Simulation summary

formula	space group	case	functional	remark	result
the reaction Si2H6* + F* → SiH3SiH2* + HF* on Si-terminated TaSi2(10-12) precovered with 15.7 F per nm²	-	1.53 nm² cell	r2SCAN+rVV10//rev-vdW-DF2	not checked against measurements; the surface itself rearranges; the layer rearranges into a lower form than its reference; it may split as it lands; the layer rearranges into a higher form than its reference, and a lower one may exist; an adsorbed state may be short-lived; the layer has a lower arrangement that the search missed; the search may have missed a lower arrangement of the layer; may include a further rebuilding of the surface	reaction energy (each species adsorbed separately) 1.77 eV
amorphous Ga-Zn oxide (Ga:Zn = 5:1)	-	O atom (bonded to 2 Ga and 1 Zn; 3.17 Å from the defect) at interstitial H (charge +1; as a hydroxyl; nearest metals Ga at 2.4 Å, Ga at 2.5 Å, Ga at 2.5 Å, Zn at 3.0 Å and Ga at 3.1 Å)	r²SCAN	such values missed their lab check; a learned potential made the glass; the sign means little, as η is near 1	quadrupole coupling C_Q of ¹⁷O 4.57 MHz; field-gradient asymmetry η 0.95
cubic gallium arsenide	-	Be incorporated on the Ga sublattice complexed with Li in an interstitial position, charge 0, C3v symmetry, atom: the defect's Li, with 1 Be, 3 Ga and 6 As as neighbours	r²SCAN	may depend on the cell's size and k-points	on-site force constant (stiffest axis, with all other atoms held) 2.83 eV/Å²; on-site force constant (middle axis, with all other atoms held) 2.81 eV/Å²; on-site force constant (softest axis, with all other atoms held) 2.81 eV/Å²
tmm adsorbed on Al-terminated NiAl(100)	-	tmm: trimethylenemethane	rev-vdW-DF2	-	net Bader charge on the adsorbate -1.52 e; work function change on adsorption (one adsorbate per 1.0 nm²) -0.32 eV; highest harmonic wavenumber of the adsorbate 3070 cm-1
SiIOC(CH3)(CHC(CH3)(O))(ads) → SiOC(CH3)(CHC(CH3)(O))(ads) + I(ads) on CoSi2(110) (Co/Si-terminated)	-	-	r2SCAN+rVV10//rev-vdW-DF2	the same calculation in rev-vdW-DF2 missed its lab check; DFT didn't follow the whole path	activation barrier from the adsorbed reactant 0.41 eV
Pd_1 on Ir(100)	-	-	r2SCAN+rVV10	this method missed its lab check on barriers	hopping diffusion barrier in the easiest direction 0.876 eV; barrier for exchange with a surface atom 1.411 eV
monoclinic ZrO2	P21/c	F on O's site next to N on O's site, charge -1, spin 1/2, on the O site with 4 Zr at a mean 2.21 Å and the O site with 3 Zr at a mean 2.09 Å, about C1 symmetry, nucleus: Zr with 7 O at 2.06 to 2.30 Å, 5.7 Å from the atom with the most spin	HSE06	hardly checked against measurements for such a metal; much of the isotropic part may be the PAW potential's error; the isotropic part is numerically unsure by about 3 MHz; the orbital term is left out, and may be large; the isotropic part lacks core polarization	principal ⁹¹Zr hyperfine value (smallest in size) -6.38 MHz; principal ⁹¹Zr hyperfine value (middle in size) -7.62 MHz; principal ⁹¹Zr hyperfine value (largest in size) -8.12 MHz
the reaction Ru(acac)3(g) + 2 Al(CH3)3(g) → RuAl(s) + Al(acac)(CH3)2(g) + 5/2 CHCCCH(g) + 4 CO(g) + 21/2 H2(g)	-	acac: acetylacetonate	ωB97M(2) with measured sublimation enthalpies and rev-vdW-DF2's formation energy of the solid	the same calculation in ωB97M-V missed its lab check	reaction enthalpy at 298 K 12.53 eV
Au at the Σ11 (332)[1-10] symmetric tilt grain boundary in bcc Mo	-	optimal segregation site, A = 0.93 nm² per solute atom	r²SCAN	-	shortest Au-Mo distance from the solute 2.60 Å; Bader charge of the Au solute -1.29 e; Voronoi volume of the Au solute 16.2 Å³
HfO2 on (0001)-oriented GaN	-	Ga dangling bond (backed by three N) (charge +1; 1.2 Å into the GaN from the interface at the Ga face (0001) of GaN; nearest its centre are Ga at 0.0 Å, N at 1.9 Å and N at 1.9 Å) in a stack	PBEsol on HSE06 geometries	atoms' shifts narrowly missed their lab check; one small model of the interface	initial-state Ga 2p binding-energy shift caused by the defect (mean over 2 atoms 3.3 Å from the defect's centre) 0.30 eV; initial-state O 1s binding-energy shift caused by the defect (one atom 3.6 Å from the defect's centre) 0.24 eV; initial-state N 1s binding-energy shift caused by the defect (mean over 2 atoms 3.7 Å from the defect's centre) 0.27 eV
Si0.5Ge0.5(100)-(2×1) with one H on each dimer atom, then O added at 6.5 per nm²	-	recoil ejection of SiO from the surface, SiO (bridging ligands included) given a 17.73 eV kick normal to and out of the surface, 1 Si-Ge, 2 Si-O and 1 O-Si bonds to the surface, Si lying 2.45 Å below the top atom, 1.22 nm² lateral cell, 0 K, one MD run	r2SCAN molecular dynamics	-	rise of the SiO (at 6.22 fs) 0.53 Å; rise of the SiO (at 13.17 fs) 1.05 Å; rise of the SiO (at 21.6 fs) 1.56 Å; rise of the SiO (at 32.1 fs) 2.06 Å; rise of the SiO (at 44.1 fs) 2.50 Å; rise of the SiO (at 61.56 fs) 3.03 Å
Si(111)(2×2) + 11.7 Br/nm², adsorbed on the bare adatom–rest-atom surface	-	removal of one surface atom as SiBr3(g), 1.53 nm² slab cell	rev-vdW-DF2//r2SCAN+rVV10	not checked against measurements; a rebuilt layer, which a real surface needn't reach; an upper bound; this coverage is unstable against its neighbours, or a lower structure was missed	removal energy (at the easiest site found, with any ligands taken from the surface) 1.21 eV
α-alumina	-	interstitial Pt diffusion, path: the lowest for long-range travel, charge 0	r²SCAN	depends on the cell's size; a rival form or path lies close; not checked against measurements	migration barrier at a hydrostatic volume change of -1.5% 1.213 eV; migration barrier at a hydrostatic volume change of +1.5% 1.242 eV; migration barrier at -2% biaxial strain in the (001) plane 1.355 eV; migration barrier at +2% biaxial strain in the (001) plane 1.189 eV; migration barrier at -1% strain under uniaxial stress along [100] in the most favourable orientation 1.211 eV; migration barrier at +1% strain under uniaxial stress along [100] in the most favourable orientation 1.162 eV
bcc niobium	-	substitutional W impurity	PBEsol	this method makes the host too soft in shear; a doubtful electronic state; this method missed its lab check	slope of the formation energy with tensile biaxial strain in the (110) plane 12 meV/%; slope of the formation energy with tensile strain under uniaxial stress along [100] 8 meV/%
beta-gallium oxide	-	Sn incorporated on the Ga sublattice complexed with the O self-interstitial, S = 1/2 center of charge 0 and roughly C1 symmetry, on the Ga site coordinated by 6 O at 2.00 Å on average	HSE06	this charge is never the stable one	net spin on all the Ga atoms -0.02 electrons; net spin on all the O atoms 1.03 electrons; net spin on all the Sn atoms -0.01 electrons
reaction Al(CH3)* → Al* + CH3* on Al/Rh-terminated RhAl(110) precovered with 5.9 P per nm²	-	slab cell with a surface area of 1.01 nm²	harmonic transition-state theory on optB88-vdW//rev-vdW-DF2	the same calculation in rev-vdW-DF2 missed its lab check on clean surfaces' barriers; the surface itself rearranges; the barrier may be too low, as DFT didn't follow the whole path	log10 of the forward rate constant in s⁻¹ (200 °C) -2.2; log10 of the forward rate constant in s⁻¹ (300 °C) 0.3; log10 of the forward rate constant in s⁻¹ (400 °C) 2.1; log10 of the backward rate constant in s⁻¹ (300 °C, per site at unit coverages) 3.0